Calculations on Ag on Ir's site in IrAl in Pm-3m with PBEsol on r²SCAN geometries (remark: not checked against measurements) yield an Ag impurity formation energy, referenced to bulk Ag and bulk Ir of 2.06 eV.
Calculations on an extra Ge atom in porous organosilicate glass (SiCOH) with two methyl groups to three Si (charge 0, mean over cells' lowest sites) with DD-PBE0 on r²SCAN geometries (remark: not checked against measurements; the glass is a bond-switching model) yield a solution energy relative to an isolated Ge atom of -1.96 eV.
With rev-vdW-DF2 on r²SCAN+rVV10 geometries, we obtain for one Ar atom in a-Na$_{2}$Si$_{2}$O$_{5}$ (most stable site in a single supercell, center 2.63 Å from the nearest unperturbed host atom, shortest guest–host distance d(Ar–Na) = 2.80 Å) (remark: not checked against measurements; a learned potential made the glass) a solution energy (relative to the free gas, negative if bound) of 0.20 eV.
With r2SCAN, we obtain for a rhenium-on-tantalum substitution (Re$_{\mathrm{Ta}}$) in C1 Ta1 in Fm$\bar{3}$m (chemical potentials bounded by the elemental phases or spontaneous vacancy formation, competing compounds not considered) (remark: not checked against measurements) a solution energy of Re under Ta-rich conditions, relative to bulk Re of 2.09 eV and a solution energy of Re under C-rich conditions, relative to bulk Re of 1.46 eV.
Calculations on one HF molecule in amorphous GeO2 (at one cell's lowest site, centred 2.54 Å from the nearest atom of the undisturbed glass, closest contact H to O 1.59 Å) with r²SCAN on r²SCAN+rVV10 geometries (remark: not checked against measurements; a learned potential made the glass) yield a solution energy (relative to the free gas, negative if bound) of -0.47 eV.
Calculations on I trapped at a vacancy of Ti in TiC in Fm-3m (I next to 6 C, including the vacancy's formation, I taken from I2 gas, removed Ti referred to the pure element) with r2SCAN (remark: not checked against measurements) yield a solution energy E$_{sol}$ excluding zero-point energy of 10.32 eV and an E$_{sol}$ (with ZPE) of 10.34 eV.
With r2SCAN, we obtain for a hafnium-on-niobium substitution (Hf$_{\mathrm{Nb}}$) in N1 Nb2 in P$\bar{3}$1m (remark: not checked against measurements) a Hf impurity formation energy, referenced to bulk Hf and bulk Nb of -0.64 eV.
Calculations on the Cl–vacancy complex in Ti in P6$_{3}$/mmc (vacancy creation plus Cl insertion beside 5 Ti, HCl dissociating to supply Cl and give off H$_{2}$) with r²SCAN+rVV10 on rescaled r²SCAN geometries (remark: not checked against measurements) yield a solution energy E$_{sol}$ excluding zero-point energy of 1.39 eV and an energy of dissolution (r2SCAN ZPVE included) of 1.39 eV.